r2SCAN meta-GGA predicts that the (001) face of Cu2CdSiTe2S2 (#5) (half a layer of Cd termination above Te, from the bulk band edges) has an electron affinity of 3.7 eV.